Calculated properties

compound & symmetry & theory & width of hyperbolic range [eV] & mean interband ε2 from 800 to 2500 nm \\
\hline
La₂Au₃Zn₂ intermetallic & #63 & r2SCAN & 0.00 & 50 \\